First-principles data

formula; symmetry; case; functional; volume [Å³/atom]
zirconium tantalum carbide ZrTa4C5; #12; -; r²SCAN; 11
ordered In0.5GaAl0.5O3; #8; +0.5% isotropic strain within the (100) plane; SevenNet-l3i5 (machine-learned potential); 12
Zn2GaAl3O8; Cm; -; MACE-MPA-0 (machine-learned potential); 10
LiBe2SiGe; #129; -1% isotropic strain within the (001) plane; MACE-MPA-0 (machine-learned potential); 14
ordered WSe0.25Te1.75; #6; -3% isotropic strain within the (001) plane; DFT-LDA; 23
strontium molybdenum iron oxide Sr4MoFe3O12; #123; -3% axial strain in the [100] direction; GGA-PBEsol; 11
NbWS2Se2; #6; -; PBE+D3(BJ); 19
ordered Ge1.5Sn1.5N4; #6; -; optB88-vdW; 15